Computed values

formula, case, method, remark, shortest B-N distance from the solute [Å], q_Bader of the B solute [e], site volume of the B solute from Voronoi tessellation [Å^3]
boron at the coincidence-lattice interface between the (111) face of Rh and the (001) face of TiN, "preferred site, area per solute 1.00 nm², surface cell ratio 16:11, relative rotation 4.3°, residual TiN strain 2.4% / -0.8%", r2SCAN meta-GGA, "an idealized interface, with no sites tried inside the TiN", 1.42, 0.84, 8.5
interstitial B at the coincidence interface of RuAl(110) with N-terminated TiN(111), "most stable site, one solute atom per 1.64 nm², matched at 13:21 surface cells, rotated by 11.3°, TiN strained by 1.7% and -1.2%", r2SCAN meta-GGA, "an idealized interface, with no sites tried inside the TiN", 1.54, 1.62, 6.7
interfacial B in the Ru(0001)/N-TiN(111) coincidence interface (N-terminated TiN), "preferred site, area per solute 1.01 nm², surface cell ratio 16:13, relative rotation 13.9°, residual TiN strain 0.3% / 0.3%", r2SCAN meta-GGA, "an idealized interface, with no sites tried inside the TiN", 1.54, 1.79, 6.7